SnPb$_3$Te$_4$ [P4/mmm, no. 123] by GGA-PBE → bulk modulus 39 GPa
Co$_7$Mo$_3$Nb$_2$W [R3m, no. 160], +1.5% (11$\bar{2}$0) biaxial strain by GGA-PBEsol → theoretical band gap 0.00 eV